First-principles data

Calculations on K_i in cubic BP (in the growth that favours it most, with chemical potentials relative to the elements of -0.54 eV for K) with r²SCAN with HSE06 band edges (remark: a lower state may be missing; the defect may not keep this charge in a larger cell; not converged with the cell's size; not checked against measurements) yield a ΔE_f(q = -1) with the Fermi energy at the VBM of 14.58 eV.

With r²SCAN with HSE06 band edges, we obtain for Ti_i in ordered Ga0.75Al0.25P [P-43m] (an ordered alloy, in the growth that favours it most, with chemical potentials relative to the elements of -1.6 eV for Ti) (remark: a lower state may be missing; the defect may not keep this charge in a larger cell; not checked against measurements) a ΔE_f(q = -2) with the Fermi energy at the VBM of 9.14 eV.

Calculations on Cr_Mg in ordered Mg0.75Cd0.25Te [P-43m] (an ordered alloy, in the growth that favours it most, with chemical potentials relative to the elements of 0 eV for Cr and -1.25 eV for Mg) with r²SCAN+rVV10 with HSE06 band edges (remark: not checked against measurements) yield a ΔE_f(q = +2) with the Fermi energy at the VBM of 0.20 eV, a ΔE_f(q = +1) with the Fermi energy at the VBM of 0.23 eV, a ΔE_f(q = 0) with the Fermi energy at the VBM of 0.96 eV, a ΔE_f(q = -1) with the Fermi energy at the VBM of 2.84 eV and an energy of defect formation with the Fermi level at the gap centre of 0.96 eV.

With r²SCAN with HSE06 band edges, we obtain for interstitial Ar in zinc-blende ZnS [F-43m] (in the growth that favours it most, with chemical potentials relative to the elements of 0 eV for Ar) (remark: a lower state may be missing; not checked against measurements) a ΔE_f(q = +2) with the Fermi energy at the VBM of 2.58 eV, a ΔE_f(q = +1) with the Fermi energy at the VBM of 3.98 eV, a ΔE_f(q = 0) with the Fermi energy at the VBM of 4.86 eV and an energy of defect formation with the Fermi level at the gap centre of 4.86 eV.

With HSE06, we obtain for Pt_i in ordered Hf0.5Zr0.5O2 [P2_1] (an ordered alloy, with the pure elements as reservoirs) (remark: a lower state may be missing; the guest may have taken a host atom's site; a hybrid suits this metal reservoir poorly; not checked against measurements) a ΔE_f(q = -2) with the Fermi energy at the VBM of 14.12 eV and a ΔE_f(q = -4) with the Fermi energy at the VBM of 24.23 eV.

With r²SCAN with HSE06 band edges, we obtain for P_Mg in ordered Mg0.125Zn0.875Se [F-43m] (an ordered alloy, in the growth that favours it most, with chemical potentials relative to the elements of 0 eV for P and -2.59 eV for Mg) (remark: an unsure finite-size correction; not checked against measurements) a ΔE_f(q = +3) with the Fermi energy at the VBM of 0.03 eV.

With r²SCAN with HSE06 band edges, we obtain for Ru_i in zircon (ZrSiO4) (in the growth that favours it most, with chemical potentials relative to the elements of 0 eV for Ru) (remark: a lower state may be missing; not checked against measurements) a ΔE_f(q = -4) with the Fermi energy at the VBM of 29.23 eV and an energy of defect formation with the Fermi level at the gap centre of 4.83 eV.

Calculations on Be_Cd in zincblende CdS (in the growth that favours it most, with chemical potentials relative to the elements of -0.83 eV for Be and 0 eV for Cd) with r²SCAN with HSE06 band edges (remark: not checked against measurements) yield a ΔE_f(q = +2) with the Fermi energy at the VBM of 0.73 eV, a ΔE_f(q = 0) with the Fermi energy at the VBM of 0.57 eV and an energy of defect formation with the Fermi level at the gap centre of 0.57 eV.